First-principles data

At the ωB97M-V//r²SCAN+rVV10 level, the reaction C2H2(g) → C2H2* (addition to dangling bonds; one C atom bonds to the bare site) at a bare Si atom on 4H-SiC(0001) with all other sites capped by H (next to an H-covered Si atom, in-plane cell area 0.98 nm²) (remark: not checked against measurements) shows an adsorption energy prior to reaction, negative for binding of -0.19 eV and an energy of reaction, from isolated reactants to product of -1.30 eV.